LC-ωPBE-D3(BJ)/SMD//B3LYP-D4 gives Si-H bond oxidation by aqueous peracetic acid (Si cluster model Si(SiH3)(OH)2-H) (stepwise oxidation mechanism, 3 additional explicit waters, etchant concentration 1 mol/L) (remark: this method missed its lab check) a free energy of the adduct intermediate relative to the isolated reactants at 25 °C of 58.2 kJ mol⁻¹ and a Gibbs energy at 25 °C of the 2nd TS (forming bond H–O, breaking bonds Si–H and O–O) minus that of the separated reactants of 116.5 kJ mol⁻¹.

harmonic transition-state theory on optB88-vdW//rev-vdW-DF2 gives SiHCl3(ads) → SiHCl2(ads) + Cl(ads) on tetragonal WSi2(112) (Si termination, Cl precoverage 8.0 nm⁻²) (surface cell area 1.24 nm²) (remark: the same calculation in rev-vdW-DF2 missed its lab check on clean surfaces' barriers; the layer has a lower arrangement that the search missed; the surface itself rearranges; counts from the reactant's rearranged layer; the top may be too high, as its layer is in a higher form than the reactant's; may include a further rebuilding of the surface) a log₁₀ of the reaction probability per gas-surface collision at 300 °C, without blocking by the layer of -32.8.

DD-PBE0 on HSE06 geometries gives Au on Ti's site in tetragonal SrTiO3 [I4/mcm] (charge -2, spin 1/2, about C1 symmetry, nucleus: Sr with 11 O at 2.55 to 2.91 Å, 3.4 Å from the atom with the most spin) (remark: this charge is never the stable one; some of the distortion may be the host's own) a ⁸⁷Sr QCC (eQV_zz/h) of -14.9 MHz and a spin density integrated over the atom's Voronoi cell of -0.001 electrons.

r²SCAN+rVV10 predicts that ferroelectric orthorhombic (Pca2_1) HfO2(001) sandwiched between RuAl(110) electrodes under short-circuit conditions (t_FE = 8 cation layers, RuAl (CsCl type) strained to the FE, abrupt interfaces, single domain, P referenced to Fm-3m fluorite) (remark: not checked against measurements) has an E_z in the film (+z along the out-of-plane polarization) of 3.8 MV/cm.

r²SCAN+rVV10 on r²SCAN geometries gives an extra Ru atom in amorphous GeSe (charge 0, mean over cells) (remark: not checked against measurements; a learned potential made the glass; a saddle is unconfirmed) an activation barrier for moving 10 Å from the ground-state site of 2.78 eV.

r²SCAN+rVV10 gives the band of the O-H stretch of OH bonded to Si (one mode per cell) at the reacting site before the step In-O-H* + HfCl4 → In-O-HfCl3* + HCl (earlier: InMe3 binds at O-H and loses Me as CH4, then H2O replaces the grafted group's Me with OH, releasing CH4 (twice)) on hydroxylated α-cristobalite SiO2(101) (single silanols, 4.9 OH/nm²) (cell area 1.6 nm²) (remark: such values missed their lab check in r2SCAN+rVV10) a band position (harmonic approximation) of 3804 cm-1, an anharmonic wavenumber ν̃_anh (Morse approximation) of 3616 cm-1 and a harmonic frequency of the deuterated isotopologue (D replacing H) of 2771 cm-1.

DFT-HSE06 gives interstitial fluorine in amorphous indium gallium zinc oxide (In:Ga:Zn = 2:2:1) (site where it relaxes to a fluoride ion in the -1 charge state, d(F–In) = 2.19, 2.23, 2.46 Å, E_F = E_C, μ_F = ½E(F2)) (remark: a learned potential made the glass; not checked against measurements; one site in one model) an E_f (q = -1) of -3.15 eV.

DD-PBE0 predicts that oxygen vacancy in amorphous In–Zn–O (In:Zn = 5:1) (E_F at CBM, ½O2 as reference state, 174-atom structure no. 5) (remark: a learned potential made the glass; not checked against measurements; corrected for the glass's own relaxation) has a minimum formation energy among the sites for charge +2 of 1.58 eV.

RPBE on rescaled r²SCAN geometries gives an unsupported 0.39-nm-thick nanosheet with (0001) faces, made of Al3Ir [No. 194] (3 atomic planes thick, aluminum outermost on each side, initially 1.32 Å from the aluminum–iridium plane beneath) (remark: this method missed its lab check on elements' work functions; run without spin, though it may be magnetic) a work function of 3.41 eV.

r²SCAN with semicore states gives a Ga atom (bonded to 4 O at 1.81 to 1.87 Å) (the higher in coupling of 2 such) in In-Ga-Zn oxide (amorphous, 1:4:1 metal atomic ratio) (quenched structure 5, no defects) (remark: such values missed their lab check; a learned potential made the glass) a gallium-71 quadrupolar coupling C_Q of 12.4 MHz.

LAK on r²SCAN geometries gives tellurium-doped R3m InGaZnO4 with a dopant concentration of 1.4×10²¹ cm⁻³ (11.1% of the gallium sites) (crystalline, Ga and Zn in distinct layers, ordered neutral dopants, lattice constants fixed at pristine r2SCAN values, dopant site symmetry m, SOC neglected) (remark: not checked against measurements; another form is close in energy, and other methods may prefer it) a mean energy of the majority-spin Te p level in the conduction band (above the valence band edge) of 4.62 eV, a bottom of the majority-spin Te p level in the conduction band (above the valence band edge) of 4.38 eV, a top of the majority-spin Te p level in the conduction band (above the valence band edge) of 4.93 eV, a filling of the majority-spin Te p level in the conduction band of 0.0 % and a share on Te of the majority-spin Te p level in the conduction band of 36 %.

PBEsol on rescaled r²SCAN geometries predicts that Cl trapped at a vacancy of Si in RhSi [Pnma] (Cl next to 6 Rh and 2 Si, including the vacancy's formation, Cl taken from Cl2 gas, removed Si referred to the pure element) (remark: not checked against measurements) has a solution energy E_sol excluding zero-point energy of 3.13 eV and a zero-point-corrected dissolution energy (zero-point term from r²SCAN) of 3.16 eV.

optB88-vdW on rev-vdW-DF2 geometries gives an ordered monolayer of the phosphonic acid C12H24F3O3P (R-PO(OH)2 → RPO3H* + ½ H2, R = 12,12,12-trifluorododecyl) on clean Pt(111) (molecular coverage 3.75 nm⁻², 1 per periodic cell) (remark: not checked against measurements; noisy by about 0.05 eV) a bare-surface work function Φ_0 of 6.00 eV.

DFT-r2SCAN gives wurtzite Zn0.67Mg0.33O with S on 8.33% of the anion sites (stress-free, one quasi-random Zn32Mg16O44S4 cell, single domain) (remark: the same calculation in r2SCAN+rVV10 missed its lab check) a piezoelectric coefficient d33 of 12.9 pm/V, a piezoelectric coefficient d31 of -6.0 pm/V, a piezoelectric coefficient d15 of -10.5 pm/V and a d33,f piezo coefficient of a clamped thin film (c-axis direction) of 6.84 pm/V.

DFT-r2SCAN gives a defect pair of an Y-for-Hf substitution and a H interstitial (Y_Hf–H_i) in HfO4Si [No. 141] (q = 0) a Bader charge on a single O atom at 1.3 Å from the defect centre of -1.49 e, a Bader charge on a single O atom at 1.9 Å from the defect centre of -1.51 e, a Bader charge on a single O atom at 2.0 Å from the defect centre of -1.51 e, a Bader charge on a single O atom at 2.4 Å from the defect centre of -1.50 e, a Bader charge on a single O atom at 2.7 Å from the defect centre of -1.51 e and a Bader charge on a single Si atom at 2.9 Å from the defect centre of 3.18 e.

r²SCAN+rVV10 predicts that a (100) slab in vacuum with 8 cation layers cleaved from bulk rock-salt GaN (space group Fm-3m) ((2×2) surface cell of 36 Å², 3 H2O adsorbed per side) (remark: not checked against measurements; it may have no barrier to the lower form; only metastable) has a mean cation–anion bond length in cation layer 1 (numbered from the surface, average of the two faces) of 2.049 Å, a mean cation–anion bond length in cation layer 2 (numbered from the surface, average of the two faces) of 2.092 Å, a mean cation–anion bond length in cation layer 3 (numbered from the surface, average of the two faces) of 2.107 Å and a mean cation–anion bond length in cation layer 4 (numbered from the surface, average of the two faces) of 2.107 Å.

DFT-r2SCAN gives a Cu-for-Sn substitution (Cu_Sn) in rutile O2Sn [No. 136] (-1 charge state with 2 unpaired e⁻) a Cu displacement from the ideal lattice site of 0.00 Å.

DFT-PBEsol gives the band of the Al-N stretch of NH2 bonded to Al (mixed with the motion of the slab's own bonds; rock of NH2 bonded to Al; 4 modes per cell) at the reacting site before the step N-H* + Hf(NMe2)4 → N-Hf(NMe2)3* + HNMe2 on AlN(10-10) surface with each top-layer Al capped by one NH2 and each top-layer N by one H (cell area 0.9 nm²) (remark: not checked against measurements; rough, from few k-points) an I_IR per cell (in-plane, x + y) of 88 km/mol.

DFT-r2SCAN gives wurtzite AlN with In on 8.33% of the cation sites and Gd on 8.33% of the cation sites (stress-free, one quasi-random Al40In4Gd4N48 cell) (remark: not checked against measurements) a cell length a of 3.204 Å and a cell length c of 5.114 Å.

RPBE//rev-vdW-DF2 predicts that the surface reaction Ru(acac)2(CO)2* -> Ru(acac)(CO)2* + acac* on the (10-15) surface of Ru precovered with 5.9 Si per nm² (1.69 nm² cell, acac: acetylacetonate) (remark: DFT didn't follow the whole path) has a saddle-point energy with respect to the gaseous reactant of 1.53 eV.

HSE06 on r²SCAN geometries predicts that a Ga atom (bonded to 4 O; 3.54 Å from the defect) at an O vacancy holding one H (charge -1; as H on metal; the missing O was bonded to 2 In and 1 Zn; nearest metals In at 1.5 Å, In at 1.8 Å, Zn at 2.1 Å, Ga at 3.3 Å and Zn at 3.5 Å) in low-density a-InGaZnO4 model with ρ = 5.24 g·cm⁻³ (remark: such values missed their lab check; a learned potential made the glass; it may ionize in a larger cell; metals trap two of the electrons, and in HSE06 such forms are almost never as stable as charge +1) has a gallium-71 quadrupolar coupling C_Q of -22.3 MHz.

DFT-PBEsol gives polar orthorhombic (Pca21) Hf0.5Zr0.5O2 ((101) film at +3% biaxial strain, one quasi-random Hf16Zr16O64 cell, uniform polarization reversal with oxygen crossing the cation planes, through Pbcm) (remark: the same calculation in r2SCAN+rVV10 missed its lab check; real films switch at far lower fields) an intrinsic coercive field from max. dE/dP along the path, forward switching of 18.5 MV/cm and an intrinsic coercive field for backward switching, from the steepest slope of the energy path of 18.4 MV/cm.

DFT-HSE06 gives a Ga-for-C substitution (Ga_C) in 3C-CSi [No. 216] (+1 charge state with 2 unpaired e⁻) (remark: rough, as its electronic state depends on the k-points) a nearest-neighbor Ga–Si distance of 2.20 Å, a bond-stretching force constant k between Ga and its nearest Si neighbor of 13.9 eV/Å², a gallium–silicon separation for the 2nd through 4th closest neighboring silicon atoms of 2.21 Å and a radial force constant k_r between Ga and each of the 2nd to 4th closest neighbouring Si atoms of 11.6 eV/Å².

PBEsol ΔSCF on r²SCAN+rVV10 geometries predicts that a surface Al atom (bonded to 5 O; 2.4 Å below the adsorbate-free surface's top heavy atom) beside reacted BCl3 (split into BCl2 (on Al and O) and Cl (on Al)) on bare a-Al2O3 (coverage 0.90 × 10¹⁴ cm⁻²) (remark: its lab check passed, but had no case like this; one small patch, and a learned potential made the glass; its calibration, in a metal, may not carry over; other products may be lower) has an Al 2p3/2 binding energy (referenced to the vacuum level of the adsorbate-free surface, calibrated to one measured line) of 79.83 eV.

RPBE//rev-vdW-DF2 gives AlCl3 adsorbed on Al/Ni-terminated NiAl(110) precovered with 8.5 CO per nm² (0.94 nm² cell) (remark: the same calculation in rev-vdW-DF2 missed its lab check on clean surfaces) a surface binding energy of the adsorbate, E_b (negative if bound) of 1.17 eV.

PBE0-D3(BJ)/SMD//B3LYP-D4 with no outer waters gives the aqueous conversion of [VO(HPO4)(H2O)4] (distorted octahedral, doublet, ligand bound by 1 phosphoryl O, protonated at phosphoryl O) to [VO(HPO4)(H2O)2] (square pyramidal, doublet, ligand bound by 2 phosphoryl O, protonated at phosphoryl O) (balanced by liquid water; ligand, in any protonation state: phosphate) (remark: not checked against measurements) a standard Gibbs free energy change at 25 °C of -10.2 kJ mol⁻¹.

rev-vdW-DF2//r²SCAN+rVV10 gives a rearranged form of bare C54-TiSi2(001), after adsorbing 5.1 N per nm² (1.57 nm² cell) (remark: a rebuilt layer, which a real surface needn't reach) a work function Φ of 4.63 eV and a shift in work function (ΔΦ) caused by the surface modification of 0.04 eV.

r²SCAN+rVV10 gives (Mg, W)-codoped w-GaN with Mg on 12.5% and W on 4.17% of cation sites (zero stress, one Ga40Mg6W2N48 SQS supercell, coherent switching path through the planar layered-hexagonal structure) a mean anion–cation relative displacement of 1.254 Å and a path-averaged dynamical charge of the anion of -3.00 e.

r²SCAN+rVV10 gives a parallel-plate capacitor of wurtzite-type Al0.67Sc0.33N(0001) with both Al(111) plates grounded (8 cation planes thick, ordered alloy with zigzag chains of the rarer cation, fcc Al strained to fit the film, abrupt single-domain model, polarized from bottom to top, with one N vacancy in the layer of cation plane 6 from the bottom, one per 55 Å², neutral cell, planes counted from the interface that the polarization points away from) (remark: not checked against measurements; an electrode reconstructed) a change in band position relative to the Fermi level in cation plane 1 on introducing the defect of -0.10 eV, a change in band position relative to the Fermi level in cation plane 2 on introducing the defect of -0.22 eV, a change in band position relative to the Fermi level in cation plane 3 on introducing the defect of -0.38 eV, a change in band position relative to the Fermi level in cation plane 4 on introducing the defect of -0.55 eV, a change in band position relative to the Fermi level in cation plane 5 on introducing the defect of -0.70 eV and a change in band position relative to the Fermi level in cation plane 6 on introducing the defect of -0.88 eV.

LDA + Landauer transport gives Mn substituting for Sc at the Σ3 (112)[1-10] symmetric tilt grain boundary in L12 Al3Sc (1.22 solute atoms per nm²) (remark: the same calculation in r2SCAN missed its lab check on pure metals' clean boundaries; what a magnetic solute adds depends strongly on the functional; may not be converged) a specific resistance for spin-up electrons of 3.84 fΩ m² and a RA_↓ of 3.77 fΩ m².

PBE0-D3(BJ)/SMD//B3LYP-D4 with no outer waters gives the aqueous conversion of [La(HO2)2(OH)(H2O)3] (roughly dodecahedral, singlet, ligand bound by 2 O and 2 OH, protonated at coordinated O ×2) to [La(HO2)2(OH)(H2O)5] (capped square antiprismatic, singlet, ligand bound by 1 O and 2 OH, protonated at coordinated O ×2) (balanced by liquid water; ligand, in any protonation state: peroxide) (remark: not checked against measurements) a standard Gibbs free energy change at 25 °C of 25.4 kJ mol⁻¹.

HISS predicts that a N-for-O substitution (N_O) in ordered Hf0.5Zr0.5O2 [No. 7] (2Hf+2Zr-coordinated O site (mean 2.19 Å), net spin polarization 0 μB in the +7 charge state and 1 μB in the +6 charge state, +6 state taken in its metastable configuration) (remark: it has rearranged away from the named sites; one charge is never the lowest (negative U); an unsure charge correction; a lower structure may be missing; from an extrapolated curve; such barriers missed their lab check, and real ones can be far lower) has a classical electron capture barrier at charge +7 from the configuration coordinate diagram of 0.31 eV.